Computed values

ordered Cu2Cd0.5Hg0.5Br4 (Amm2, #38) by GFN1-xTB (tight binding) => shear modulus (Hill average) 7.14 GPa, Young's modulus (Hill average) 18.65 GPa, Poisson's ratio (Hill average) 0.306, longitudinal speed of sound in a polycrystal 2.235 km/s, transverse speed of sound in a polycrystal 1.181 km/s
Bi2S3 (P31c, #159) by GGA-PBEsol => hole mass (harmonic mean over directions) 0.474 m_e
Si5Ge6C (Pm), at 1.5 GPa by GFN1-xTB (tight binding) => volume 20.9 Å³ per atom
FeO4 (I-42m, #121) by PET-OMat-S+D3(BJ) (machine-learned potential) => volume 16.6 Å³ per atom
ordered LaCuAl0.5Ga2.5 (Amm2, #38) by PBEsol+D3(BJ) => density of states within about 0.2 eV of the Fermi level 0.362 states/eV per atom
C8H6Br4 (P-1, #2) by rVV10 => calculated band gap 2.68 eV
Sn2HgC3N6 (C2/m, #12) by r²SCAN => mean electron mass 0.53 electron masses
Mg3In2Ga3 (Immm, #71) by PET-OMAD-S (machine-learned potential) => bulk modulus 47 GPa
SiI3At (Pmn21, #31) by HSE06+D3 => calculated smallest direct gap 3.344 eV, hole mass (harmonic mean over directions) 1.231 m_e
NaBaZnBi (F-43m) by HSE06 => volume 32.9 Å³ per atom
CuAl2O4 spinel, +0.5% uniaxial strain along [111] by r²SCAN => net moment 0.14 μB per atom
Nb4W5Mo (P4/mmm), -2.4% uniaxial strain along [100], other dimensions held by GGA-PBEsol => density of states within about 0.2 eV of the Fermi level 0.487 states/eV per atom, energy relative to the unstrained cell 14.67 meV/atom, uniaxial stress, positive in tension -11.63 GPa